Crystal  Symmetry  Functional  Result
orthorhombic K3NaO(NO2)2  Immm  r²SCAN  DOS effective mass md* of the conduction band 7.4 mₑ; conduction band effective density of states Nc at room temperature 5.1e+20 per cm³; energy separation between the two lowest conduction bands 0.01 eV; effective hole mass 2.7 mₑ; mdh* 10 mₑ; effective valence band density of states (300 K) 8.1e+20 per cm³
monoclinic K3LiIrO4  C2/c  r²SCAN  DOS effective mass md* of the conduction band 26 mₑ; conduction band effective density of states Nc at room temperature 3.4e+21 per cm³; energy separation to the next conduction band of the same spin 0.00 eV; effective hole mass 27 mₑ; mdh* 14 mₑ; effective valence band density of states (300 K) 1.3e+21 per cm³
monoclinic LaBiO4  C2/c  r²SCAN  DOS effective mass md* of the conduction band 0.45 mₑ; conduction band effective density of states Nc at room temperature 7.6e+18 per cm³; energy separation between the two lowest conduction bands 1.05 eV; effective hole mass 3.7 mₑ; mdh* 5.9 mₑ; effective valence band density of states (300 K) 3.6e+20 per cm³
Fr3La(PO4)2  P-3m1  r²SCAN  DOS effective mass md* of the conduction band 0.43 mₑ; conduction band effective density of states Nc at room temperature 7e+18 per cm³; energy separation between the two lowest conduction bands 0.25 eV; effective hole mass 8.4 mₑ; mdh* 15 mₑ; effective valence band density of states (300 K) 1.4e+21 per cm³
tetragonal Hf3Ni4Bi2Sb2  I-42m  r²SCAN  DOS effective mass md* of the conduction band 0.46 mₑ; conduction band effective density of states Nc at room temperature 8e+18 per cm³; energy separation between the two lowest conduction bands 0.09 eV; effective hole mass 0.57 mₑ; mdh* 1.7 mₑ; effective valence band density of states (300 K) 5.4e+19 per cm³
Li3Tb2YSe6  C2/m  r²SCAN  DOS effective mass md* of the conduction band 1.2 mₑ; conduction band effective density of states Nc at room temperature 3.1e+19 per cm³; energy separation between the two lowest conduction bands 0.55 eV; effective hole mass 0.77 mₑ; mdh* 2.1 mₑ; effective valence band density of states (300 K) 7.5e+19 per cm³
triclinic C10H11CdNO8  P-1  r2SCAN+rVV10  DOS effective mass md* of the conduction band 5.5 mₑ; conduction band effective density of states Nc at room temperature 3.2e+20 per cm³; energy separation between the two lowest conduction bands 0.12 eV; effective hole mass 18 mₑ; mdh* 15 mₑ; effective valence band density of states (300 K) 1.4e+21 per cm³
H2Se  Pbcm  r2SCAN+rVV10  DOS effective mass md* of the conduction band 0.49 mₑ; conduction band effective density of states Nc at room temperature 8.7e+18 per cm³; energy separation between the two lowest conduction bands 0.19 eV; effective hole mass 1.9 mₑ; mdh* 4.8 mₑ; effective valence band density of states (300 K) 2.7e+20 per cm³
orthorhombic CmWN3  Ama2  r²SCAN  DOS effective mass md* of the conduction band 0.91 mₑ; conduction band effective density of states Nc at room temperature 2.2e+19 per cm³; energy separation to the next conduction band of the same spin 0.68 eV; effective hole mass 5.3 mₑ; mdh* 9.8 mₑ; effective valence band density of states (300 K) 7.8e+20 per cm³
tetragonal Nd2NiO4  I4/mmm  r2SCAN+U  DOS effective mass md* of the conduction band 0.48 mₑ; conduction band effective density of states Nc at room temperature 8.3e+18 per cm³; energy separation to the next conduction band of the same spin 1.32 eV; effective hole mass 0.98 mₑ; mdh* 3.2 mₑ; effective valence band density of states (300 K) 1.5e+20 per cm³
Rb2P3  Fddd  r2SCAN+rVV10  DOS effective mass md* of the conduction band 1.7 mₑ; conduction band effective density of states Nc at room temperature 5.4e+19 per cm³; energy separation between the two lowest conduction bands 0.02 eV; effective hole mass 3.8 mₑ; mdh* 5.1 mₑ; effective valence band density of states (300 K) 2.9e+20 per cm³
triclinic Ac4Co3FeO12  P-1  r2SCAN+U  DOS effective mass md* of the conduction band 0.79 mₑ; conduction band effective density of states Nc at room temperature 1.8e+19 per cm³; energy separation to the next conduction band of the same spin 0.59 eV; separation between Ec↑ and Ec↓ 0.99 eV; effective hole mass 0.51 mₑ; mdh* 0.94 mₑ
monoclinic Ca2AlNbO6  C2/m  r²SCAN  DOS effective mass md* of the conduction band 1.8 mₑ; conduction band effective density of states Nc at room temperature 6.1e+19 per cm³; energy separation between the two lowest conduction bands 0.10 eV; effective hole mass 1.8 mₑ; mdh* 3.6 mₑ; effective valence band density of states (300 K) 1.7e+20 per cm³
monoclinic Ca3DyAs3  Cc  r2SCAN+rVV10  DOS effective mass md* of the conduction band 4.1 mₑ; conduction band effective density of states Nc at room temperature 2.1e+20 per cm³; energy separation between the two lowest conduction bands 0.00 eV; effective hole mass 0.36 mₑ; mdh* 0.46 mₑ; effective valence band density of states (300 K) 7.9e+18 per cm³
triclinic Bi6ScNb3O18  P1  r²SCAN  DOS effective mass md* of the conduction band 2.0 mₑ; conduction band effective density of states Nc at room temperature 7.4e+19 per cm³; energy separation between the two lowest conduction bands 0.40 eV; effective hole mass 5.4 mₑ; mdh* 7.6 mₑ; effective valence band density of states (300 K) 5.3e+20 per cm³
monoclinic LuTiO3Br  C2/m  r²SCAN  DOS effective mass md* of the conduction band 9.2 mₑ; conduction band effective density of states Nc at room temperature 7e+20 per cm³; energy separation between the two lowest conduction bands 0.29 eV; effective hole mass 2.0 mₑ; mdh* 3.5 mₑ; effective valence band density of states (300 K) 1.6e+20 per cm³
trigonal LaCrUO6  P-31c  r2SCAN+U  DOS effective mass md* of the conduction band 22 mₑ; conduction band effective density of states Nc at room temperature 2.6e+21 per cm³; energy separation to the next conduction band of the same spin 0.02 eV; effective hole mass 5.4 mₑ; mdh* 8.6 mₑ; effective valence band density of states (300 K) 6.3e+20 per cm³
tetragonal SrMnSbF  P4/nmm  r²SCAN  DOS effective mass md* of the conduction band 3.6 mₑ; conduction band effective density of states Nc at room temperature 1.7e+20 per cm³; energy separation to the next conduction band of the same spin 0.00 eV; effective hole mass 0.55 mₑ; mdh* 3.8 mₑ; effective valence band density of states (300 K) 1.9e+20 per cm³
C6H5Cl3KNO5Ru  P-1  r2SCAN+rVV10  DOS effective mass md* of the conduction band 23 mₑ; conduction band effective density of states Nc at room temperature 2.7e+21 per cm³; energy separation between the two lowest conduction bands 0.00 eV; effective hole mass 19 mₑ; hole eff. mass (in-plane) 16 mₑ; mdh* 11 mₑ
monoclinic Na4NiI6F  Cm  r2SCAN+U+rVV10  DOS effective mass md* of the conduction band 8.2 mₑ; conduction band effective density of states Nc at room temperature 5.9e+20 per cm³; energy separation to the next conduction band of the same spin 0.11 eV; effective hole mass 8.3 mₑ; mdh* 6.5 mₑ; effective valence band density of states (300 K) 4.2e+20 per cm³
rhombohedral Ag2Cd(CO3)2  R-3  r²SCAN  DOS effective mass md* of the conduction band 0.62 mₑ; conduction band effective density of states Nc at room temperature 1.2e+19 per cm³; energy separation between the two lowest conduction bands 1.60 eV; effective hole mass 4.6 mₑ; mdh* 9.6 mₑ; effective valence band density of states (300 K) 7.4e+20 per cm³
NaBaBS3  C2/m  r²SCAN  DOS effective mass md* of the conduction band 1.5 mₑ; conduction band effective density of states Nc at room temperature 4.4e+19 per cm³; energy separation between the two lowest conduction bands 0.43 eV; effective hole mass 1.2 mₑ; mdh* 2.8 mₑ; effective valence band density of states (300 K) 1.2e+20 per cm³
orthorhombic CaLaCuTeS2  Cmcm  r2SCAN+rVV10  DOS effective mass md* of the conduction band 1.2 mₑ; conduction band effective density of states Nc at room temperature 3.3e+19 per cm³; energy separation between the two lowest conduction bands 0.25 eV; effective hole mass 0.60 mₑ; mdh* 1.2 mₑ; effective valence band density of states (300 K) 3.3e+19 per cm³
Ca2Al(SO4)2ClF2·4H2O  I4/m  r²SCAN  DOS effective mass md* of the conduction band 0.51 mₑ; conduction band effective density of states Nc at room temperature 9.2e+18 per cm³; energy separation between the two lowest conduction bands 1.42 eV; effective hole mass 26 mₑ; mdh* 25 mₑ; effective valence band density of states (300 K) 3.1e+21 per cm³